Calculations on bond cleavage in H2O* to yield OH* and H* on Ru(10-15) with an acetylacetonate adlayer of 1.8 ligands nm⁻² (1.69 nm² cell, acac: acetylacetonate) with optB88-vdW//rev-vdW-DF2 (remark: the same calculation in rev-vdW-DF2 missed its lab check on clean surfaces' barriers; any barrier to entering the layer is left out) yield an energy of the transition state relative to the gas-phase reactant of -0.15 eV.

With r2SCAN+rVV10//rev-vdW-DF2, we obtain for the surface reaction BH3_ads → BH2_ads + H_ads on Mo(321) with 7.2 × 10¹⁴ cm⁻² of preadsorbed Br (1.11 nm² cell) (remark: the same calculation in rev-vdW-DF2 missed its lab check on clean surfaces' barriers; any barrier to entering the layer is left out) an energy of the transition state relative to the gas-phase reactant of -2.60 eV.